{"compound": "YCu₂GeP", "space_group": "I4mm", "method": "MACE-MPA-0 (machine-learned potential)", "Hill shear modulus [GPa]": 44.82, "modulus of elasticity (Hill average) [GPa]": 116.5, "second-order elastic constant C11 [GPa]": 181.2, "second-order elastic constant C12 [GPa]": 58.29, "second-order elastic constant C13 [GPa]": 65.22, "second-order elastic constant C33 [GPa]": 136.5}
{"compound": "BaCaAl₂Bi₄", "space_group": "Imma", "method": "PET-OMAD-S (machine-learned potential)", "Hill shear modulus [GPa]": 14.06, "modulus of elasticity (Hill average) [GPa]": 37.00, "Poisson's ratio (Voigt–Reuss–Hill average)": 0.316, "isotropic aggregate VP [km/s]": 2.631, "transverse sound velocity vt of the polycrystalline aggregate [km/s]": 1.365, "θD^el [K]": 147.5}
{"compound": "GeTe₂", "space_group": "Pa3̄", "method": "PET-OMat-S (machine-learned potential)", "Hill shear modulus [GPa]": 9.12, "modulus of elasticity (Hill average) [GPa]": 24.95, "second-order elastic constant C11 [GPa]": 44.11, "second-order elastic constant C12 [GPa]": 24.95, "second-order elastic constant C44 [GPa]": 8.83, "Poisson's ratio (Voigt–Reuss–Hill average)": 0.367}
{"compound": "UCoP₂", "space_group": "I4/mmm", "method": "PET-OMat-S (machine-learned potential)", "Hill shear modulus [GPa]": 70.20, "modulus of elasticity (Hill average) [GPa]": 177.4, "second-order elastic constant C11 [GPa]": 227.2, "second-order elastic constant C12 [GPa]": 52.56, "second-order elastic constant C13 [GPa]": 104.5, "second-order elastic constant C33 [GPa]": 151.1}
{"compound": "Sn₃Se₂Te", "space_group": "P3̄m1", "method": "r²SCAN+rVV10", "Hill shear modulus [GPa]": 31.74, "modulus of elasticity (Hill average) [GPa]": 79.18, "Poisson's ratio (Voigt–Reuss–Hill average)": 0.247, "isotropic aggregate VP [km/s]": 3.891, "transverse sound velocity vt of the polycrystalline aggregate [km/s]": 2.254, "θD^el [K]": 244.0}
{"compound": "Rb2KNaCu2P2", "space_group": "Pm", "method": "PET-OMat-S (machine-learned potential)", "Hill shear modulus [GPa]": 6.31, "modulus of elasticity (Hill average) [GPa]": 17.26, "Poisson's ratio (Voigt–Reuss–Hill average)": 0.367, "isotropic aggregate VP [km/s]": 3.056, "transverse sound velocity vt of the polycrystalline aggregate [km/s]": 1.401, "θD^el [K]": 156.2}
{"compound": "Ca5PdAu4", "space_group": "P4/mmm", "method": "DFT (PBEsol)", "Hill shear modulus [GPa]": 22.81, "modulus of elasticity (Hill average) [GPa]": 60.37, "second-order elastic constant C11 [GPa]": 79.33, "second-order elastic constant C12 [GPa]": 47.16, "second-order elastic constant C13 [GPa]": 44.75, "second-order elastic constant C33 [GPa]": 80.97}
{"compound": "Li₂Ba₇Cd₂P₁₂O₄₀", "space_group": "P1̄", "method": "MACE-MPA-0 (machine-learned potential)", "Hill shear modulus [GPa]": 23.11, "modulus of elasticity (Hill average) [GPa]": 57.94, "Poisson's ratio (Voigt–Reuss–Hill average)": 0.254, "isotropic aggregate VP [km/s]": 4.262, "transverse sound velocity vt of the polycrystalline aggregate [km/s]": 2.449, "θD^el [K]": 327.4}
{"compound": "CuInSi₂O₆", "space_group": "R3", "method": "MACE-MPA-0 (machine-learned potential)", "Hill shear modulus [GPa]": 68.52, "modulus of elasticity (Hill average) [GPa]": 180.6, "second-order elastic constant C11 [GPa]": 358.8, "second-order elastic constant C12 [GPa]": 140.4, "second-order elastic constant C13 [GPa]": 83.27, "second-order elastic constant C33 [GPa]": 220.4}
{"compound": "Fe₂Co₃MnNi₂", "space_group": "Cmmm", "method": "DFT (PBEsol)", "remark": "not the ground state", "Hill shear modulus [GPa]": 115.8, "modulus of elasticity (Hill average) [GPa]": 292.5, "Poisson's ratio (Voigt–Reuss–Hill average)": 0.263, "isotropic aggregate VP [km/s]": 6.276, "transverse sound velocity vt of the polycrystalline aggregate [km/s]": 3.562, "θD^el [K]": 538.8}
{"compound": "Mg₃Pt₂In₂", "space_group": "R3̄m", "system": "on the lattice of Mg3Ni2In2", "method": "MACE-MPA-0 (machine-learned potential)", "Hill shear modulus [GPa]": 26.71, "modulus of elasticity (Hill average) [GPa]": 73.98, "second-order elastic constant C11 [GPa]": 194.4, "second-order elastic constant C12 [GPa]": 155.7, "second-order elastic constant C13 [GPa]": 46.29, "second-order elastic constant C33 [GPa]": 139.9}
{"compound": "YCo₂P₂", "space_group": "I4/mmm", "method": "PET-OMat-S (machine-learned potential)", "Hill shear modulus [GPa]": 96.16, "modulus of elasticity (Hill average) [GPa]": 238.1, "second-order elastic constant C11 [GPa]": 279.8, "second-order elastic constant C12 [GPa]": 77.62, "second-order elastic constant C13 [GPa]": 102.0, "second-order elastic constant C33 [GPa]": 239.9}
{"compound": "Na₂LuScTe₄", "space_group": "P2/m", "method": "DFT (r2SCAN)", "Hill shear modulus [GPa]": 22.38, "modulus of elasticity (Hill average) [GPa]": 55.25, "Poisson's ratio (Voigt–Reuss–Hill average)": 0.234, "isotropic aggregate VP [km/s]": 3.455, "transverse sound velocity vt of the polycrystalline aggregate [km/s]": 2.035}
{"compound": "Na₂NiO₃", "space_group": "C2/m", "system": "on the lattice of Na2PdO3", "method": "DFT (PBEsol)", "Hill shear modulus [GPa]": 50.14, "modulus of elasticity (Hill average) [GPa]": 121.1, "Poisson's ratio (Voigt–Reuss–Hill average)": 0.207, "isotropic aggregate VP [km/s]": 5.962, "transverse sound velocity vt of the polycrystalline aggregate [km/s]": 3.623}
{"compound": "Mg2GaSbN4", "space_group": "Pmn21", "method": "PET-MAD-S 1.6 (machine-learned potential)", "Hill shear modulus [GPa]": 74.89, "modulus of elasticity (Hill average) [GPa]": 189.8, "Poisson's ratio (Voigt–Reuss–Hill average)": 0.267, "isotropic aggregate VP [km/s]": 7.041, "transverse sound velocity vt of the polycrystalline aggregate [km/s]": 3.970, "θD^el [K]": 560.1}
{"compound": "rock-salt GaAs", "space_group": "Fm-3m", "method": "GFN1-xTB (tight binding)", "Hill shear modulus [GPa]": 19.92, "modulus of elasticity (Hill average) [GPa]": 54.42, "second-order elastic constant C11 [GPa]": 113.9, "second-order elastic constant C12 [GPa]": 44.70, "second-order elastic constant C44 [GPa]": 13.52, "Poisson's ratio (Voigt–Reuss–Hill average)": 0.366, "measured": "GaAs (F-43m): Young's modulus = 118 GPa; GaAs (phase not stated): shear modulus = 46.6 GPa (isotropic average); GaAs (sphalerite, F-43m): Poisson's ratio = 0.29"}
{"compound": "W2RuCo2Si4", "space_group": "P3m1", "method": "PET-OMat-S (machine-learned potential)", "Hill shear modulus [GPa]": 72.32, "modulus of elasticity (Hill average) [GPa]": 192.2, "second-order elastic constant C11 [GPa]": 291.2, "second-order elastic constant C12 [GPa]": 142.7, "second-order elastic constant C13 [GPa]": 131.1, "second-order elastic constant C33 [GPa]": 293.4}
{"compound": "Au₂CdSiSeTe₃", "space_group": "P1", "method": "PET-MAD-S 1.6 (machine-learned potential)", "Hill shear modulus [GPa]": 6.45, "modulus of elasticity (Hill average) [GPa]": 17.34, "Poisson's ratio (Voigt–Reuss–Hill average)": 0.343, "isotropic aggregate VP [km/s]": 2.001, "transverse sound velocity vt of the polycrystalline aggregate [km/s]": 0.978, "θD^el [K]": 104.5}
{"compound": "Zr₂FeGaC", "space_group": "P4/mmm", "method": "PET-OMat-S (machine-learned potential)", "remark": "not the ground state", "Hill shear modulus [GPa]": 50.78, "modulus of elasticity (Hill average) [GPa]": 135.7, "second-order elastic constant C11 [GPa]": 271.2, "second-order elastic constant C12 [GPa]": 76.98, "second-order elastic constant C13 [GPa]": 79.56, "second-order elastic constant C33 [GPa]": 228.4}
{"compound": "delafossite AgAlO₂", "space_group": "R3̄m", "method": "DFT (r2SCAN)", "Hill shear modulus [GPa]": 63.52, "modulus of elasticity (Hill average) [GPa]": 170.0, "second-order elastic constant C11 [GPa]": 320.7, "second-order elastic constant C12 [GPa]": 91.30, "second-order elastic constant C13 [GPa]": 67.00}
{"compound": "BaTiP₂", "space_group": "Cmcm", "method": "MACE-MPA-0+D3(BJ) (machine-learned potential)", "Hill shear modulus [GPa]": 9.37, "modulus of elasticity (Hill average) [GPa]": 26.66, "Poisson's ratio (Voigt–Reuss–Hill average)": 0.422, "isotropic aggregate VP [km/s]": 3.946, "transverse sound velocity vt of the polycrystalline aggregate [km/s]": 1.446, "θD^el [K]": 172.2}
{"compound": "LiGeBiSe₃", "space_group": "P3m1", "method": "DFT-LDA", "Hill shear modulus [GPa]": 28.04, "modulus of elasticity (Hill average) [GPa]": 70.68, "second-order elastic constant C11 [GPa]": 95.99, "second-order elastic constant C12 [GPa]": 30.27, "second-order elastic constant C13 [GPa]": 30.81}
{"compound": "Cu4HfGeO8", "space_group": "C2/m", "method": "SevenNet-l3i5 (machine-learned potential)", "Hill shear modulus [GPa]": 36.83, "modulus of elasticity (Hill average) [GPa]": 100.6, "Poisson's ratio (Voigt–Reuss–Hill average)": 0.366, "isotropic aggregate VP [km/s]": 5.106, "transverse sound velocity vt of the polycrystalline aggregate [km/s]": 2.346, "θD^el [K]": 351.5}
{"compound": "NbMoCN", "space_group": "P3m1", "method": "PET-OMat-S (machine-learned potential)", "Hill shear modulus [GPa]": 194.1, "modulus of elasticity (Hill average) [GPa]": 483.0, "second-order elastic constant C11 [GPa]": 533.2, "second-order elastic constant C12 [GPa]": 180.6, "second-order elastic constant C13 [GPa]": 180.5, "second-order elastic constant C33 [GPa]": 709.0}
{"compound": "SrTlO₆Br", "space_group": "P312", "system": "on the lattice of SrTlO6I", "method": "MACE-MPA-0 (machine-learned potential)", "Hill shear modulus [GPa]": 26.62, "modulus of elasticity (Hill average) [GPa]": 69.65, "second-order elastic constant C11 [GPa]": 126.9, "second-order elastic constant C12 [GPa]": 71.25, "second-order elastic constant C13 [GPa]": 27.96, "second-order elastic constant C33 [GPa]": 74.93}
{"compound": "CaFeIrGe₂", "space_group": "I4̄m2", "method": "SevenNet-l3i5 (machine-learned potential)", "Hill shear modulus [GPa]": 36.95, "modulus of elasticity (Hill average) [GPa]": 97.42, "second-order elastic constant C11 [GPa]": 137.2, "second-order elastic constant C12 [GPa]": 59.10, "second-order elastic constant C13 [GPa]": 68.47, "second-order elastic constant C33 [GPa]": 138.3}
{"compound": "VRu₇", "space_group": "Fm3̄m", "method": "DFT (r2SCAN)", "Hill shear modulus [GPa]": 170.9, "modulus of elasticity (Hill average) [GPa]": 434.7, "second-order elastic constant C11 [GPa]": 459.1, "second-order elastic constant C12 [GPa]": 245.9, "second-order elastic constant C44 [GPa]": 234.7, "Poisson's ratio (Voigt–Reuss–Hill average)": 0.271}
{"compound": "YFeIn", "space_group": "C2/m", "method": "PET-OMat-S (machine-learned potential)", "Hill shear modulus [GPa]": 28.43, "modulus of elasticity (Hill average) [GPa]": 74.63, "Poisson's ratio (Voigt–Reuss–Hill average)": 0.312, "isotropic aggregate VP [km/s]": 3.942, "transverse sound velocity vt of the polycrystalline aggregate [km/s]": 2.058, "θD^el [K]": 246.9}
{"compound": "IrMn₈", "space_group": "I4/mmm", "method": "SevenNet-l3i5 (machine-learned potential)", "remark": "not the ground state", "Hill shear modulus [GPa]": 92.30, "modulus of elasticity (Hill average) [GPa]": 253.5, "second-order elastic constant C11 [GPa]": 486.2, "second-order elastic constant C12 [GPa]": 196.1, "second-order elastic constant C13 [GPa]": 301.1, "second-order elastic constant C33 [GPa]": 446.5}
{"compound": "MnFe₆Ge₆", "space_group": "Immm", "method": "MACE-MPA-0 (machine-learned potential)", "Hill shear modulus [GPa]": 69.57, "modulus of elasticity (Hill average) [GPa]": 176.2, "Poisson's ratio (Voigt–Reuss–Hill average)": 0.266, "isotropic aggregate VP [km/s]": 5.300, "transverse sound velocity vt of the polycrystalline aggregate [km/s]": 2.990, "θD^el [K]": 415.3}
{"compound": "Sn₃S₅Te", "space_group": "P31m", "method": "rev-vdW-DF2", "Hill shear modulus [GPa]": 18.75, "modulus of elasticity (Hill average) [GPa]": 46.98, "second-order elastic constant C11 [GPa]": 105.5, "second-order elastic constant C12 [GPa]": 29.97, "second-order elastic constant C13 [GPa]": 15.24}
{"compound": "AgAlSe₂", "space_group": "P4₂/m", "method": "AM05", "Hill shear modulus [GPa]": 4.23, "modulus of elasticity (Hill average) [GPa]": 11.03, "second-order elastic constant C11 [GPa]": 14.49, "second-order elastic constant C12 [GPa]": 3.70, "second-order elastic constant C13 [GPa]": 3.06}